Simulation summary

compound & space group & functional & result \\
\hline
TlAl(SO4)2 & P-3m1 & r2SCAN meta-GGA & ⟨V_Bader⟩(Tl) 30.0 Å^3; ⟨V_Bader⟩(Al) 3.1 Å^3; ⟨V_Bader⟩(S) 3.4 Å^3; ⟨V_Bader⟩(O) 15.5 Å^3 \\
C14H13BrO3 & P-1 & r2SCAN+rVV10 & ⟨V_Bader⟩(C) 9.5 Å^3; ⟨V_Bader⟩(H) 6.3 Å^3; ⟨V_Bader⟩(O) 16.7 Å^3; ⟨V_Bader⟩(Br) 35.1 Å^3 \\